Th2PbC (R-3m) by r²SCAN -> unscreened plasma frequency 4.42 eV, RMS Fermi velocity 6.27 ×10⁵ m/s, resistivity–mean free path product (ρλ) 16.7 ×10⁻¹⁶ Ω m², min. plasma freq. 2.52 eV, maximum Drude plasma frequency 5.11 eV, resistivity × MFP along the best axis 12.7 ×10⁻¹⁶ Ω m²
TlSbB2O6 (Cc) by r²SCAN -> minimum boron–oxygen bond distance d_min 1.35 Å, minimum antimony–oxygen bond distance d_min 1.95 Å, minimum thallium–oxygen bond distance d_min 2.74 Å
BaSrGeO4 (P212121) by r²SCAN -> energy spacing of the two uppermost valence bands 0.00 eV
Rh2IrZn8 (Immm) by r²SCAN -> perceptual lightness L* 77, a* coordinate in CIELAB color space 2, CIELAB b* 4, CIELAB chroma C* 5
Ni2Fe3Sb(PO4)6 (R3) by r2SCAN+U -> magnetic moment 0.03 μB/atom
Pd4SiP (Pnma) by r²SCAN -> imaginary part of the dielectric constant due to interband transitions at 0.5 eV 63, imaginary part of the dielectric constant due to interband transitions at 0.75 eV 41, imaginary part of the dielectric constant due to interband transitions at 1 eV 31, imaginary part of the dielectric constant due to interband transitions at 1.25 eV 29, imaginary part of the dielectric constant due to interband transitions at 1.5 eV 25, imaginary part of the dielectric constant due to interband transitions at 2 eV 19
K7O2ICl2 (I4/mmm) by r2SCAN+rVV10 shifted to the HSE06 gap -> long-wavelength refractive index 1.63, high-frequency dielectric constant 2.64, RI at 589 nm 1.70, birefringence Δn at long wavelengths 0.016, optical anisotropy Δn (589 nm) 0.002, direct optical absorption onset E_onset at 1 μm⁻¹ 2.34 eV
TaNbAu4 (Cmmm) by r²SCAN -> Ta-5d N(EF) per eV per Ta atom 1.01, Nb-4d N(EF) per eV per Nb atom 1.14, Au-5d N(EF) per eV per Au atom 0.13